According to DFT-PBEsol, TaNb2Ru (No. 216) (lattice fixed to that of TaV2Ru) has a N(E) within ~0.2 eV of EF of 0.494 states/eV per atom, a mean carrier speed at the Fermi energy of 5.833 10⁵ m/s, a directionally averaged bare plasma frequency of 6.537 eV and a ρ0λ averaged over transport directions of 8.664 10⁻¹⁶ Ω m².
According to DFT-HSE06, Zr2B (No. 160) has a N(E) within ~0.2 eV of EF of 0.447 states/eV per atom.
At the WC level, TaNi5 (No. 216) shows a N(E) within ~0.2 eV of EF of 0.737 states/eV per atom.
At the DFT (LDA) level, HfSeTe (P3m1) (at 3 GPa) shows a N(E) within ~0.2 eV of EF of 0.287 states/eV per atom.
At the DFT-r2SCAN level, AuBiAs (No. 156) shows a N(E) within ~0.2 eV of EF of 0.481 states/eV per atom and a mean carrier speed at the Fermi energy of 8.990 10⁵ m/s.
According to r²SCAN+rVV10, Rh3Sn (No. 194) (lattice fixed to that of Ni3Sn) (remark: doubtful) has a N(E) within ~0.2 eV of EF of 0.655 states/eV per atom.
According to TASK, AlHf2Ti (No. 123) (lattice fixed to that of HgHf2Ti) has a N(E) within ~0.2 eV of EF of 0.961 states/eV per atom and a mean carrier speed at the Fermi energy of 3.402 10⁵ m/s.
According to DFT-PBEsol, NiCuAl2 (No. 225) has a N(E) within ~0.2 eV of EF of 0.228 states/eV per atom, a mean carrier speed at the Fermi energy of 10.22 10⁵ m/s, a shear modulus (VRH average) of 66.58 GPa, a Young's modulus (Voigt–Reuss–Hill average) of 174.7 GPa, a C11 of 192.2 GPa and a C12 of 136.2 GPa.
At the N12 level, Ba2Al3Sn (No. 25) (lattice fixed to that of Ba2Ga3Sn) shows a N(E) within ~0.2 eV of EF of 0.567 states/eV per atom.
At the DFT-PBEsol level, TiWSi (No. 107) shows a N(E) within ~0.2 eV of EF of 0.499 states/eV per atom, a mean carrier speed at the Fermi energy of 3.743 10⁵ m/s, a directionally averaged bare plasma frequency of 3.725 eV, an intraband plasma energy for polarisation parallel to the basal plane of 3.503 eV, a bare c-axis plasma frequency ωp,c of 4.133 eV and a ρ0λ averaged over transport directions of 16.01 10⁻¹⁶ Ω m².
At the DFT (LDA) level, ordered AgIn2.5Al0.5 (No. 139) shows a N(E) within ~0.2 eV of EF of 0.452 states/eV per atom.
According to DFT-r2SCAN, Nb2AuC (No. 166) has a N(E) within ~0.2 eV of EF of 0.499 states/eV per atom and a mean carrier speed at the Fermi energy of 4.846 10⁵ m/s.
According to DFT-PBEsol, Zr2TiNb6 (Fmmm) (at 3 GPa) has a N(E) within ~0.2 eV of EF of 1.575 states/eV per atom.
At the WC level, LuAg2Al (No. 225) shows a N(E) within ~0.2 eV of EF of 0.358 states/eV per atom and a mean carrier speed at the Fermi energy of 7.091 10⁵ m/s.
At the vdW-DF-C09 level, In7Sb2 (No. 162) (remark: doubtful) shows a N(E) within ~0.2 eV of EF of 0.482 states/eV per atom.
According to DFT-r2SCAN, MoRu7 (No. 35) has a N(E) within ~0.2 eV of EF of 0.780 states/eV per atom.
According to DFT-HSE06, MgPbSSe (No. 123) (lattice fixed to that of MgCdSSe) has a N(E) within ~0.2 eV of EF of 0.019 states/eV per atom.
According to DFT-r2SCAN, Sc2Te (No. 139) (under biaxial strain of -1.5% in the (001) plane) has a N(E) within ~0.2 eV of EF of 0.851 states/eV per atom, a total energy per atom referenced to zero strain of 4.394 meV/atom and a ⟨σ∥⟩ (tension positive) of -2.193 GPa.
At the LDA (VWN) level, Ta3N2 (No. 167) shows a N(E) within ~0.2 eV of EF of 0.463 states/eV per atom.
At the DFT-HSE06 level, RhNi3 (No. 139) (lattice fixed to that of CoNi3) (remark: doubtful: the run may have ended in a false, metastable or unconverged electronic or spin state) shows a N(E) within ~0.2 eV of EF of 0.416 states/eV per atom.
At the DFT-HSE06 level, AgGaAl5 (No. 123) (remark: doubtful) shows a N(E) within ~0.2 eV of EF of 0.349 states/eV per atom.
At the DFT-HSE06 level, Cu2IrAg (No. 47) shows a N(E) within ~0.2 eV of EF of 0.567 states/eV per atom and a mean carrier speed at the Fermi energy of 5.365 10⁵ m/s.
At the MS2 level, Ca2Au3Si (No. 166) shows a N(E) within ~0.2 eV of EF of 0.365 states/eV per atom.
At the DFT-HSE06 level, NbNiAs (No. 189) shows a N(E) within ~0.2 eV of EF of 0.418 states/eV per atom.